{"formula": "Pmmn TaNi3(010) on P-4m2 InGaAs2(100) [zincblende (110)]", "xc": "r²SCAN+rVV10 with HSE06 band edges", "remark": "this method failed a lab check: a barrier's change between two metals on one substrate", "n-SBH [eV]": 0.0306, "p-SBH [eV]": 0.528}
{"formula": "LiNbO3 (11−20) covered by Pt (111)", "xc": "r²SCAN+rVV10", "remark": "this method failed a lab check: a work of adhesion's change between two substrates", "separation work [J m-2]": 1.23, "metal–substrate work of adhesion Wa (not exceeding 2σ_metal) [J m-2]": 1.23, "Young's contact angle [deg]": 114}
{"formula": "Na (100) deposited on In (110), fit 2", "xc": "r²SCAN+rVV10", "ideal work of separation (W_sep) [J m-2]": 0.866, "shortest interfacial contact distance [Å]": 3.09, "work function of the film minus that of the substrate [eV]": -1.42}
{"formula": "BeSe (110) deposited on AlN (10-10), fit 2", "xc": "r²SCAN+rVV10", "ideal work of separation (W_sep) [J m-2]": 1.98, "shortest interfacial contact distance [Å]": 1.64, "interface dipole [eV]": 1.04}
{"formula": "Hf3Te2 (001) deposited on Ag2BaS2 (0001)", "xc": "r²SCAN+rVV10", "shortest interfacial contact distance [Å]": 2.90, "interface dipole [eV]": -0.512}
{"formula": "Cmcm ScSi(111) on Fm-3m CaF2(110), fit 4", "xc": "r²SCAN+rVV10", "remark": "this method failed a lab check: work of separation", "ideal work of separation (W_sep) [J m-2]": 0.665}
{"formula": "Re3Cr on a-Al2O3", "xc": "r2SCAN meta-GGA", "remark": "a learned potential made the glass; this method failed a lab check: effective work function on HfO₂", "effective work function [eV]": 4.29}
{"formula": "C2/m Ca3V2O8(201) on I-42d CuInS2(103)", "xc": "r²SCAN+rVV10", "ideal work of separation (W_sep) [J m-2]": 1.12, "shortest interfacial contact distance [Å]": 2.17, "interface dipole [eV]": -1.13}
{"formula": "Cu2ZnGeS4 (001)/ZnP2 (001) junction", "xc": "r²SCAN+rVV10 with HSE06 band edges", "band offset VBM(film) − VBM(substrate) [eV]": 0.113, "band offset CBM(film) − CBM(substrate) [eV]": -0.351}
{"formula": "LaGaO3 (001)/Si (110) junction", "xc": "r²SCAN+rVV10 with HSE06 band edges", "band offset VBM(film) − VBM(substrate) [eV]": -4.14, "band offset CBM(film) − CBM(substrate) [eV]": 0.246}
{"formula": "CaTi2O4 (021) on a Ba2SnO4 (001) substrate, fit 2", "xc": "r²SCAN+rVV10 with HSE06 band edges", "remark": "this method failed a lab check: a barrier's change between two metals on one substrate", "n-SBH [eV]": 1.02, "p-SBH [eV]": 3.40}
{"formula": "I4/mmm Bi2O2Se(103) on I-42d AgAlS2(101)", "xc": "r²SCAN+rVV10 with HSE06 band edges", "band offset VBM(film) − VBM(substrate) [eV]": -0.286, "band offset CBM(film) − CBM(substrate) [eV]": -2.53}
{"formula": "ZrRu (110) deposited on CrB4 (001)", "xc": "r²SCAN+rVV10", "ideal work of separation (W_sep) [J m-2]": 4.96, "shortest interfacial contact distance [Å]": 2.24, "work function of the film minus that of the substrate [eV]": -0.576}
{"formula": "MnPS3 (001) deposited on MoSe2 (0001)", "xc": "r²SCAN+rVV10", "ideal work of separation (W_sep) [J m-2]": 0.341, "shortest interfacial contact distance [Å]": 3.78, "interface dipole [eV]": -0.145}
{"formula": "In0.4375Al0.25Ga0.3125As0.875P0.125/In0.875Al0.125P heterostructure, strained to In0.875Al0.125P (001)", "xc": "HSE06 + SOC", "band offset CBM(second layer) − CBM(first layer) [eV]": 0.126, "band offset VBM(first layer) − VBM(second layer) [eV]": 0.332, "calculated bandgap of the first layer [eV]": 1.21, "calculated bandgap of the second layer [eV]": 1.67}
{"formula": "Ag (110) on a CaCN2 (11-20) substrate, fit 3", "xc": "r²SCAN+rVV10 with HSE06 band edges", "remark": "this method failed a lab check: a barrier's change between two metals on one substrate", "n-SBH [eV]": 2.62, "p-SBH [eV]": 2.24}